First-principles data

Ge₄SSe₂Te [Pm], -3% uniaxial strain along [010], other dimensions held
functional: DFT-LDA
calculated direct band gap: 0.669 eV

Na5Cl4Br [I4/mmm]
functional: DFT (PBE)
calculated direct band gap: 4.697 eV

4H-ZnS [P6₃mc], started as P63mc
functional: AM05
calculated direct band gap: 2.242 eV
lab value: band gap = 3.85 eV (4H)

Al₄Sb₃P [P4̄3m]
functional: DFT (PBEsol)
calculated direct band gap: 0.871 eV

InTe, free-standing 2D crystal
functional: AM05
calculated direct band gap: 1.538 eV

MoS₂, free-standing 2D crystal
functional: GFN1-xTB (tight binding)
calculated direct band gap: 1.412 eV

MgZn4S5 [R3m]
functional: HSE06 hybrid DFT
calculated direct band gap: 3.518 eV

Sn₂OF₂ [C2/m]
functional: PBE0
calculated direct band gap: 4.157 eV